Simulation summary

crystal	space group	system	method	remark	result
HNiS2	No. 31	-	r2SCAN+rVV10	-	ΔEf -0.37 eV atom⁻¹
clinopyroxene CaFeSi2O6	-	ISPIN = 1	PBEsol+U	-	calculated band gap Eg 3.02 eV
Y2CoNi4Si3	No. 115	-	TASK	-	total magnetic moment per atom 0.26 μB/atom
C9H11ClN2O	No. 2	external pressure of 1 GPa	optB88-vdW	doubtful	mh* (harmonic average over directions) 1.768 m_e
KLaRu2O6	No. 123	-	PBEsol	-	unit-cell edge length a 3.950 Å; c 7.640 Å; D_calc 6.635 g cm⁻³; average distance from each atom to its closest neighbor 2.091 Å
TaNb2W4Ru	No. 166	-	HSE06	-	bulk modulus 275 GPa
neptunium monotelluride (NpTe)	No. 225	-	PBEsol	-	average volume per atom 28.4 Å³ per atom
rutile vanadium dioxide	No. 136	[110], [001] shear strain component = +1.5%	r2SCAN	-	average distance from each atom to its closest neighbor 1.909 Å; shortest O–neighbor distance in the first coordination shell 1.905 Å; maximum first-shell bond length around oxygen 1.929 Å